Simulation summary

Formula & Space group & Functional & Remark & Energy of mixing ΔE$_{mix}$ (reference states: SnSiO$_{4}$ and GeSiO$_{4}$, both in space group P21) [meV per atom] \\
\hline
SnGeSi2O8 & P1 & DFT-PBEsol & doubtful: the cell and its end members may not have kept one structure & 10.76 \\